Simulation summary

crystal  case  method  remark  result
Zr-site Ge in amorphous Cu₅₀Zr₅₀  mean over sites  r²SCAN  not checked against measurements; a learned potential made the glass; only 1 site gave a value  substitution energy (against bulk Ge and bulk Zr) -0.23 eV
Ti substituted for one Si atom 5.4 Å below the Si-terminated C49-TiSi₂(021) surface  axes a < c < b  BEEF-vdW on rescaled rev-vdW-DF2 geometries  the same calculation in rev-vdW-DF2 missed its lab check on pure metals; the real surface would probably be partly covered by its own adatoms  substitution energy (Ti taken from solid Ti, Si returned to solid Si) 0.60 eV
Ru-site Pd in amorphous Ru₃₇Ta₃₇N₂₆  mean over sites  r²SCAN  not checked against measurements; a learned potential made the glass; only 2 sites gave a value  substitution energy (against bulk Pd and bulk Ru) 0.17 eV
S in place of one Si atom 3.3 Å below the Ni/Si-terminated NiSi(010) surface  axes b < a < c  r²SCAN+rVV10 on rescaled rev-vdW-DF2 geometries  the same calculation in rev-vdW-DF2 missed its lab check on pure metals  substitution energy (S taken from gaseous H2S minus H2, Si returned to solid Si) 1.04 eV; segregation energy (from the like site 5.0 Å deep, negative if this site is favored) 0.04 eV
Ni-site Ag in amorphous Ni₅₅W₄₅  mean over sites  r²SCAN  not checked against measurements; a learned potential made the glass  substitution energy (against bulk Ag and bulk Ni) 1.86 eV
Nb in place of one Si atom 5.3 Å below the Si-terminated ZrSi2(021) surface  axes c < a < b, Nb relaxes off the site  BEEF-vdW on rescaled rev-vdW-DF2 geometries  the same calculation in rev-vdW-DF2 missed its lab check on pure metals  substitution energy (Nb taken from solid Nb, Si returned to solid Si) 2.50 eV
one scandium atom incorporated on the aluminum sublattice of RhAl at 4.3 Å below the Al/Rh-terminated (110) face  -  rev-vdW-DF2  this method missed its lab check on pure metals  substitution energy (Sc taken from solid Sc, Al returned to solid Al) 0.09 eV
Ta-site Bi in amorphous Cu₅₀Ta₅₀  mean over sites  r²SCAN  not checked against measurements; a learned potential made the glass; only 2 sites gave a value  substitution energy (against bulk Bi and bulk Ta) 1.29 eV
one Sn atom filling a single Ti vacancy 3.8 Å beneath the Si/Ti-terminated (0001) facet of Ti₅Si₃  -  RPBE on rescaled rev-vdW-DF2 geometries  the same calculation in rev-vdW-DF2 missed its lab check on pure metals  substitution energy (Sn taken from solid α-Sn, Ti returned to solid Ti) 2.80 eV
one Ni dopant at a first-layer Mo lattice site of the Mo(100) slab  -  RPBE on rescaled rev-vdW-DF2 geometries  the same calculation in rev-vdW-DF2 missed its lab check on pure metals  substitution energy (Ni taken from ferromagnetic solid Ni, Mo returned to solid Mo) -0.78 eV
Sb in place of one Co atom in the top plane of the Co/Si-terminated CoSi2(110) surface  Sb relaxes off the site  r²SCAN+rVV10 on rescaled rev-vdW-DF2 geometries  the same calculation in rev-vdW-DF2 missed its lab check on pure metals  substitution energy (Sb taken from gaseous SbH3 minus 3/2 H2, Co returned to ferromagnetic solid Co) -1.21 eV; segregation energy (from the like site 3.8 Å deep, negative if this site is favored) -3.73 eV
Cu(110) with one Cu atom 3.7 Å below the surface replaced by Rh  -  RPBE on rescaled rev-vdW-DF2 geometries  the same calculation in rev-vdW-DF2 missed its lab check on pure metals  substitution energy (Rh taken from solid Rh, Cu returned to solid Cu) -0.09 eV
Sn in place of one Ti atom 5.1 Å below the Si/Ti-terminated TiSi(210) surface  axes b < c < a  RPBE on rescaled rev-vdW-DF2 geometries  the same calculation in rev-vdW-DF2 missed its lab check on pure metals  substitution energy (Sn taken from solid α-Sn, Ti returned to solid Ti) 4.54 eV
Ta-site Y in amorphous TaC  mean over sites  PBEsol on r²SCAN geometries  not checked against measurements; a learned potential made the glass  substitution energy (against bulk Y and bulk Ta) 0.06 eV
Ti_Ni in NiAl(100) (Al-terminated, site depth 4.3 Å)  -  BEEF-vdW on rescaled rev-vdW-DF2 geometries  the same calculation in rev-vdW-DF2 missed its lab check on pure metals; the clean slab may be magnetic  substitution energy (Ti taken from solid Ti, Ni returned to ferromagnetic solid Ni) 1.85 eV
Ta-site B in amorphous TaB₂  mean over sites  RPBE on r²SCAN geometries  not checked against measurements; a learned potential made the glass  substitution energy (against bulk B and bulk Ta) 2.93 eV
Ru(101̄0) with one Ru atom 3.0 Å below the surface replaced by Pd  -  BEEF-vdW on rescaled rev-vdW-DF2 geometries  the same calculation in rev-vdW-DF2 missed its lab check on pure metals  substitution energy (Pd taken from solid Pd, Ru returned to solid Ru) 0.67 eV; segregation energy (from the like site 4.6 Å deep, negative if this site is favored) 0.15 eV
Ru-site Pt in amorphous Ru₃₇Ta₃₇N₂₆  mean over sites  r²SCAN  not checked against measurements; a learned potential made the glass; only 2 sites gave a value  substitution energy (against bulk Pt and bulk Ru) -0.39 eV
Cu-site Nb in amorphous Cu₅₀Zr₅₀  mean over sites  RPBE on r²SCAN geometries  not checked against measurements; a learned potential made the glass  substitution energy (against bulk Nb and bulk Cu) 1.02 eV
Cu-site In in amorphous Cu₅₀Zr₅₀  mean over sites  RPBE on r²SCAN geometries  not checked against measurements; a learned potential made the glass  substitution energy (against bulk In and bulk Cu) 0.32 eV
Ta-site Li in amorphous Cu₅₀Ta₅₀  mean over sites  r²SCAN  not checked against measurements; a learned potential made the glass; only 2 sites gave a value  substitution energy (against bulk Li and bulk Ta) 1.03 eV
W-site Re in amorphous Ta₄₀W₃₅Si₂₅  mean over sites  RPBE on r²SCAN geometries  not checked against measurements; a learned potential made the glass; only 2 sites gave a value  substitution energy (against bulk Re and bulk W) -0.38 eV
one rhodium atom replacing a host atom 5.2 Å beneath the (100) face of ferromagnetic nickel  -  RPBE on rescaled rev-vdW-DF2 geometries  the same calculation in rev-vdW-DF2 missed its lab check on pure metals  substitution energy (Rh taken from solid Rh, Ni returned to ferromagnetic solid Ni) 0.08 eV
one Pd atom filling a single Co vacancy 4.1 Å beneath the Al/Co-terminated (110) facet of CoAl  -  RPBE on rescaled rev-vdW-DF2 geometries  the same calculation in rev-vdW-DF2 missed its lab check on pure metals  substitution energy (Pd taken from solid Pd, Co returned to ferromagnetic solid Co) -0.18 eV
Bi on Zr's site in amorphous ZrB2  mean over sites  r²SCAN  not checked against measurements; a learned potential made the glass  substitution energy (against bulk Bi and bulk Zr) 4.87 eV
substitutional S replacing one N atom at a depth of 0.8 Å beneath the N-terminated ε-TaN(101̄1) surface  S relaxes off the site  r²SCAN+rVV10 on rescaled rev-vdW-DF2 geometries  the same calculation in rev-vdW-DF2 missed its lab check on pure metals  substitution energy (S taken from gaseous H2S minus H2, N returned to gaseous NH3 minus 3/2 H2) -0.61 eV; segregation energy (from the like site 4.8 Å deep, negative if this site is favored) -3.51 eV
Zr-site Pd in amorphous Cu₅₀Zr₅₀  mean over sites  PBEsol on r²SCAN geometries  not checked against measurements; a learned potential made the glass; only 1 site gave a value  substitution energy (against bulk Pd and bulk Zr) -0.58 eV
Rh-substituted IrSi(011) (Si-terminated, one Si → Rh, site depth 1.5 Å)  axes b < a < c  r²SCAN+rVV10 on rescaled rev-vdW-DF2 geometries  the same calculation in rev-vdW-DF2 missed its lab check on pure metals; a whole plane shifted sideways, so it may depend on the slab's size  substitution energy (Rh taken from solid Rh, Si returned to solid Si) 2.74 eV
Sc substituting for one Al atom at a depth of 5.5 Å in Al-terminated γ-TiAl(110)  indices of the four-atom cell  rev-vdW-DF2  this method missed its lab check on pure metals  substitution energy (Sc taken from solid Sc, Al returned to solid Al) 1.52 eV
tetragonal MoSi₂(110) surface (Mo/Si-terminated) containing one Sb-on-Si point defect at a depth of 4.5 Å  -  r²SCAN+rVV10 on rescaled rev-vdW-DF2 geometries  the same calculation in rev-vdW-DF2 missed its lab check on pure metals  substitution energy (Sb taken from gaseous SbH3 minus 3/2 H2, Si returned to solid Si) 0.81 eV
substitutional Pd on the Si site 3.5 Å below the Ni-terminated δ-Ni₂Si(100) surface  axes b < a < c  rev-vdW-DF2  this method missed its lab check on pure metals; the clean slab may be magnetic  substitution energy (Pd taken from solid Pd, Si returned to solid Si) 2.18 eV
W-site Mg in amorphous W₄N  mean over sites  RPBE on r²SCAN geometries  not checked against measurements; a learned potential made the glass  substitution energy (against bulk Mg and bulk W) 0.77 eV